First-principles data

According to r2SCAN meta-GGA, Li₂SrGeO₂S₂ (C2) has an electron m* at 11° relative to the a–b plane normal of 0.42 mₑ, an electron m* at 11° relative to the a axis of 0.48 mₑ and an electron effective mass along [010] of 0.51 mₑ.
At the r2SCAN meta-GGA level, Cs3Rh2O6 (R-3) shows a D(EF) of 0.11 per eV per atom.
According to r2SCAN+U+rVV10 shifted to the HSE06 gap, NaTiSnCl₆ (sodium titanium tin chloride) (C2/c) has a computed blueshift of the absorption onset from the bandgap of 0.10 eV, a direct-transition absorption onset at α = 10 × 10⁴ cm⁻¹ of 3.48 eV, an absorption coefficient at 589 nm from direct transitions of 0.00 per μm and a theoretical maximum power conversion efficiency of a 0.5 μm thick solar cell from direct absorption of 6.3 %.
At the r2SCAN meta-GGA level, ScZr₂Ir₃ intermetallic (P3̄m1) shows a D(EF) of 0.83 per eV per atom.
At the r2SCAN meta-GGA level, Ca₃BiRu₄O₁₄ (calcium bismuth ruthenium oxide) (R3̄m) shows an average QTAIM atomic volume of Ca of 11.5 Å3, an average QTAIM atomic volume of Bi of 15.3 Å3, an average QTAIM atomic volume of Ru of 10.2 Å3 and an average QTAIM atomic volume of O of 12.4 Å3.
According to r2SCAN meta-GGA, CoGa₂ intermetallic (I4/mmm) has a D(EF) of 0.39 per eV per atom.
According to r2SCAN meta-GGA, TlLu(SeO₄)₂ (P3̄m1) has a me* of 0.61 mₑ.
According to r2SCAN meta-GGA, CsGe₃TaO₉ (P6̄c2) has a Vzz at the Cs nucleus of 8.82 ×10²¹ V/m², a Cs quadrupolar asymmetry parameter ηQ of 0.00, an unsigned quadrupole coupling constant (QCC) of Cs of 0.732 MHz, a maximum cesium nuclear quadrupole resonance (NQR) frequency of 0.157 MHz, a Vzz at the Ge nucleus of 5.51 ×10²¹ V/m² and a Ge quadrupolar asymmetry parameter ηQ of 0.24.
According to r2SCAN meta-GGA, TiMo2Al (F-43m) has a ΔHf of -0.2 eV atom⁻¹.
At the r2SCAN+rVV10 level, AgMnTe₃ (silver manganese telluride) (C2/c) shows a Vzz at the Ag nucleus of 8.05 ×10²¹ V/m² and an Ag quadrupolar asymmetry parameter ηQ of 0.99.
At the HSE06 hybrid DFT level, C₁₃H₁₃N₃OS (P2₁) shows a computed direct gap Eg^dir of 3.02 eV and a computed electronic band gap Eg with SOC included of 2.99 eV.
At the r2SCAN+rVV10 level, Ba₈IrAu₂ intermetallic (C2/m) shows a ΔHf of -0.3 eV atom⁻¹.
At the r2SCAN+rVV10 level, C₆H₆F₄N₄O₈ (P2₁/c) shows a ΔE(VB1–VB2) of 0.00 eV.
At the r2SCAN meta-GGA level, pyrochlore In₂Ir₂O₇ shows a Curie temperature of 247 K, a T_MFA of 344 K, a Curie-Weiss temperature θCW of 344 K and a spin-wave bandwidth of 226 meV.
According to r2SCAN meta-GGA, Ti₂MnIr₂AuAl₂ (P4̄m2) has a magnetic moment of 0.0 Bohr magnetons per atom.
According to r2SCAN meta-GGA, Sr₂Zn₂Ga intermetallic (C2/m) has a Zn 3d orbital occupancy per atom of 10, a normalized first moment of the occupied Zn 3d projected density of states about EF of -7.23 eV, a Ga 4s orbital occupancy per atom of 1.7, a normalized first moment of the occupied Ga 4s projected density of states about EF of -5.89 eV, a Ga 4p orbital occupancy per atom of 3.5 and a normalized first moment of the occupied Ga 4p projected density of states about EF of -1.62 eV.
At the HSE06 hybrid DFT level, V₄O₇F₅ (P1) shows a maximum absolute site-projected moment within V spheres of 0.67 Bohr magnetons and a maximum absolute site-projected moment within O spheres of 0.11 Bohr magnetons.
According to r2SCAN meta-GGA, Li₂GeO₃ (Cmc2₁) has a mean Bader charge on lithium atoms of 0.90 e, a mean Bader charge on germanium atoms of 2.42 e and a mean Bader charge on oxygen atoms of -1.41 e.
At the HSE06 hybrid DFT level, BiMnPaO6 (P312) shows a computed electronic band gap of 1.7 eV.
At the r2SCAN meta-GGA level, Zr₃Au₄Al₂ intermetallic (C2/m) shows a D(EF) of 0.45 per eV per atom.
At the r2SCAN meta-GGA level, LaRuRhAs2 (I-4m2) shows an average QTAIM atomic volume of La of 22.6 Å3, an average QTAIM atomic volume of Ru of 17.5 Å3, an average QTAIM atomic volume of Rh of 17.5 Å3 and an average QTAIM atomic volume of As of 19.5 Å3.
According to r2SCAN shifted to the HSE06 gap, RbSbF₆ (R3̄) has a n∞ of 1.43, a high-frequency relative permittivity of 2.04, a 589 nm refractive index of 1.44, a static electronic birefringence of 0.010, an optical birefringence at 589 nm of 0.010 and a V-number of 94.
According to r2SCAN meta-GGA, RbAu₃Tl₄ intermetallic (P4/mmm) has a CIE 1976 lightness of 77, a CIELAB a* of 4, a b* coordinate in CIELAB colour space of -3 and a CIELAB chroma of 5.
According to r2SCAN meta-GGA, Ta₅W₄Ir intermetallic (P4/mmm) has a ΔHf of -0.2 eV atom⁻¹.